First-principles data

r2SCAN+rVV10 run on an antiparallel bilayer of CdBr2 sliding from AbC AcB to AbC BaC stacking, sites lettered from the bottom, anions in capitals (remark: not checked against measurements) finished: 2D elastic constant C11 of one layer = 32.0 N/m, 2D elastic constant C12 of one layer = 10.7 N/m
DFT-LDA run on bilayer of BiTeBr (Te-Bi-Br from the bottom) on BiTeBr (Br-Bi-Te from the bottom) sliding from AcB CaB to AcB AbC stacking, sites lettered from the bottom, anions in capitals (remark: not checked against measurements) finished: 2D elastic constant C11 of one layer = 30.6 N/m, 2D elastic constant C12 of one layer = 8.3 N/m